First-principles data

## gaseous ZnCl2(thf), name: dichloro(tetrahydrofuran)zinc
B2GP-PLYP-D3(BJ)//ωB97X-D3(BJ) results
remark: not checked against measurements
vertical ionization potential: 10.52 eV
adiabatic IP: 9.75 eV
adiabatic electron affinity (EA_a): 0.52 eV
anion vertical detachment energy: 1.95 eV

## Ga-doped wurtzite Al0.67Sc0.33N with Ga on 16.7% of cation sites, (0001) film, biaxial strain ε = +1%, one Al24Sc16Ga8N48 quasirandom cell, no domain walls
r²SCAN results
remark: not checked against measurements
elastic constant C11: 296 GPa
elastic constant C12: 139 GPa
elastic constant C13: 126 GPa
elastic constant C33: 197 GPa
elastic constant C44: 102 GPa

## B4 zinc oxide, Li-Ga pair (LiZn–GaZn), defect charge of 0
r²SCAN results
q_Bader(O) for one atom 1.1 Å from the defect center: -1.30 e
q_Bader(O) for one atom 2.1 Å from the defect center: -1.29 e
O Bader charge (mean of 2 atoms, 2.5 Å from defect centre): -1.29 e
Zn Bader charge (mean of 2 atoms, 2.8 Å from defect centre): 1.28 e
O Bader charge (mean of 2 atoms, 3.1 Å from defect centre): -1.29 e
q_Bader(O) for one atom 3.3 Å from the defect center: -1.29 e

## In-Ga-Zn oxide (amorphous, 3:1:2 metal atomic ratio), In atom (neighbours O at 2.06, 2.12, 2.16 and 2.18 Å; H at 1.87 Å; nearest metal Zn at 3.08 Å; 1.87 Å from the defect) at an O vacancy holding one H (charge +1; as H on metal; the missing O was bonded to 3 In; nearest metals In at 2.1 Å, In at 2.2 Å, In at 2.6 Å, Zn at 3.3 Å and Zn at 3.5 Å)
r2SCAN ΔSCF results
remark: not checked against measurements; a learned potential made the glass; without the cell's charged background, about 0.2 eV higher per unit of positive charge
In 3d binding energy relative to the average for indium in the defect-free film: -0.08 eV

## isolated system of one neutral zinc atom and one neutral iridium atom, lowest state found, head-on (180° c.m. scattering), c.m. energies
scalar-relativistic Hartree-Fock results
remark: not checked against measurements
minimum approach distance at an energy of 300 eV: 0.882 Å
minimum approach distance at an energy of 1000 eV: 0.660 Å
minimum approach distance at an energy of 3000 eV: 0.4873 Å

## InGaZnO4 in a low-density amorphous state at 4.75 g/cm³, In atom (with a share of the trapped electrons; neighbours O at 2.09, 2.15 and 2.18 Å; nearest metal Zn at 2.79 Å; 1.62 Å from the defect) at an O vacancy (charge 0; the missing O was bonded to 1 In, 1 Ga and 1 Zn; nearest metals In at 1.6 Å, Ga at 1.7 Å, Zn at 1.8 Å, In at 3.7 Å and Zn at 4.0 Å)
LAK on r2SCAN geometries results
remark: such values missed their lab check, which had only other elements; a learned potential made the glass; the sign means little, as η is near 1
QCC C_Q for In-115: -355 MHz
EFG asymmetry parameter η: 0.96

## clean (0001) facet of Ru, reaction Ru(dmbd)(CO)3 → Ru(dmbd)(CO)2* + CO* (Ru(dmbd)(CO)3 = tricarbonyl(2,3-dimethylbutadiene)ruthenium) at a full inhibitor layer of butanal (bound by butanal → C4H7O* + ½ H2; 3.8 per nm²), lateral cell area 1.57 nm², under 10 Pa of gas
transition-state theory on rev-vdW-DF2//r2SCAN+rVV10 results
remark: not checked against measurements; an unconfirmed saddle; the inhibitors move aside, over an unknown barrier; the product can fall back, so it assumes a further step that takes 1 s; the top may be a constrained point on the way into the layer; with estimated vibrations
base-10 logarithm of the per-site net rate in s⁻¹ at 150 °C, assuming no competing reactions: -13.8
base-10 logarithm of the per-site net rate in s⁻¹ at 250 °C, assuming no competing reactions: -11.7
base-10 logarithm of the per-site net rate in s⁻¹ at 350 °C, assuming no competing reactions: -11.1

## non-crystalline Si3N4 with 4.3 surface NH2 and 4.3 surface NH per square nanometer, reaction Hhfac → hfac* + H* (by O-H scission, opening one of the surface's Si-N bonds; Hhfac = hexafluoroacetylacetone (enol)), lateral cell area 1.16 nm², under 10 Pa of gas
transition-state theory on r2SCAN+rVV10 results
remark: this method missed its lab check on sticking probabilities; its edge-sharing tetrahedra may be unusually reactive; one patch of a glass that a learned potential made; the slab has a lower form; with estimated vibrations
log₁₀ of the Arrhenius prefactor for the surface reaction starting from the adsorbed state, in s⁻¹, at 250 °C: 12.8
log10 k_fwd (k_fwd in s⁻¹, adsorbed reactant) at 250 °C: 10.9

## loss of one CH3CH(CH2)CH3 ligand from Al(CH3CH(CH2)CH3)3I* to form Al(CH3CH(CH2)CH3)2I* + CH3CH(CH2)CH3* on the Al-terminated Al3Ta(110) facet
RPBE//rev-vdW-DF2 results
remark: this method puts whole depositions too far uphill
ΔrE for separately adsorbed species: -0.25 eV

## model of the native oxide film on cobalt, wurtzite CoO(0001) with bridging OH at a surface density of 5.7 nm⁻², reaction HfCl4 → HfCl3* + Cl* at a full inhibitor layer of butanethiol (bound by BuSH + OH* → C4H9S* + H2O; 5.7 per nm²), surface cell area 1.40 nm²
optB88-vdW//r2SCAN+rVV10 results
remark: not checked against measurements; a structure isn't fully relaxed; from a constrained structure, not a true saddle; this method nearly closes the oxide's gap
transition-state level, with the zero of energy at the separated reactants: 2.94 eV
transition-state energy relative to the adsorbed state: 3.37 eV
change in transition-state energy due to the inhibitor (inhibited − uninhibited, most favorable site on each): 5.50 eV

## *COOH → *COH + *O over Mo(321)
rev-vdW-DF2 results
remark: not checked against measurements
ΔrE for separately adsorbed species: -1.25 eV

## Na adsorbed on free-standing single-layer 2H-MoSe2
r2SCAN+rVV10 + spin-orbit coupling results
remark: depends on the cell's size; a carrier spreads over the cell; such values missed their lab check
(0/+1) level relative to the valence band maximum: 1.12 eV
(0/+1) level's depth below the conduction band minimum: 0.35 eV
(+1/0) transition level referenced to vacuum: -4.37 eV

## hydroxyl-covered (-111) face of monoclinic-phase HfO2 with 2.3 singly coordinated and 2.3 bridging OH species per nm², reaction O-H* + HfCl4 → O-HfCl3* + HCl, lateral cell area 1.31 nm², under 10 Pa of gas
transition-state theory on optB88-vdW//r2SCAN+rVV10 results
remark: r2SCAN+rVV10 missed its lab check on sticking probabilities; the saddle may be that of another motion; with estimated vibrations
base-10 logarithm of the per-site net rate in s⁻¹ at 150 °C, assuming no competing reactions: 3.6
base-10 logarithm of the per-site net rate in s⁻¹ at 250 °C, assuming no competing reactions: 4.1
base-10 logarithm of the per-site net rate in s⁻¹ at 350 °C, assuming no competing reactions: 4.1
base-10 logarithm of the per-site net rate in s⁻¹ at 450 °C, assuming no competing reactions: 4.0

## an isolated pair of neutral B atoms, lowest electronic state found, relative to the separate atoms
scalar-relativistic r2SCAN results
remark: not checked against measurements
energy relative to the separated atoms at R = 0.05 Å: 5357.4 eV
energy relative to the separated atoms at R = 0.07 Å: 3454.7 eV
energy relative to the separated atoms at R = 0.1 Å: 2106.7 eV
energy relative to the separated atoms at R = 0.125 Å: 1515.1 eV
energy relative to the separated atoms at R = 0.15 Å: 1137.7 eV
energy relative to the separated atoms at R = 0.2 Å: 690.3 eV

## the gas-phase dissociative electron attachment e⁻ + (CH2SiH3)2 → SiH3CH2CH2⁻ (as loosely held pieces) + SiH3, parent molecule: 1,4-disilabutane
r2SCAN-D4//ωB97X-D3(BJ) results
remark: not checked against measurements
reaction threshold energy from thermochemistry at 0 K: 2.81 eV

## α-cristobalite SiO2(101) slab with a single-silanol surface coverage of 4.9 per nm², ordered monolayer of the aminosilane C10H17NSi (O-H* + R-SiMe2(NMe2) → O-SiMe2R* + HNMe2, R = phenyl), 2-molecule cell, 2.45 molecules/nm²
BEEF-vdW on rev-vdW-DF2 geometries results
remark: this kind of calculation missed its lab check; such changes were mostly too negative
ΔΦ (vacuum level shift, no band bending): -0.79 eV